Calculated properties

| Formula | Symmetry | Theory | Result |
|---|---|---|---|
| RbSbO2 | C2/c | r²SCAN+rVV10 | magnetization M 0.0 μB/atom |
| hexagonal BaPdP | P-6m2, no. 187 | r2SCAN | majority-minus-minority spin polarisation of the current 0.0 %; lowest intraband plasma frequency over all polarization directions 1.09 eV; maximum plasma frequency over all directions 5.43 eV; bulk resistivity times mean free path, ρ_0λ 17.9 10⁻¹⁶ Ω m²; resistivity times electron mean free path along the axis where the product is smallest 12.4 10⁻¹⁶ Ω m²; highest ρλ among the transport axes 147.5 10⁻¹⁶ Ω m² |
| tetragonal Sc₂UO₅F₂ | P4/mmm, no. 123 | r2SCAN | volume 16 A^3/atom |
| rhombohedral Cs₃ScGe₃Cl₁₂ | R3m, no. 160 | a learned potential, harmonic, on a structure that the potential relaxed and DFT didn't | minimum optical mode frequency at Γ from a machine-learning force field (MLFF, imaginary modes negative) 21 1/cm; MLIP highest zone-center phonon frequency without the non-analytical correction 337 1/cm; lowest phonon frequency at cell-doubling wavevectors from a machine-learning potential (negative if imaginary) 11 1/cm; MLIP minimum phonon frequency ω_min (negative if imaginary, otherwise 0) 0 1/cm; phonon ω_max (MLIP) 351 1/cm; average phonon frequency from a machine-learning interatomic potential 126 1/cm |
| rhombohedral RbBiHf₂O₆ | R3, no. 146 | r2SCAN | volume 15 A^3/atom |
| monoclinic KPS₂ | C2/c, no. 15 | HSE06+D3 | formation energy -0.8 eV/atom |
| tetragonal PbLu₂O₂ | I4/mmm, no. 139 | r²SCAN+rVV10 | volume 19 A^3/atom |
| rhombohedral RbInSb₂Te₄ | R-3m, no. 166 | r²SCAN+rVV10 | computed minimum direct band gap 0.32 eV |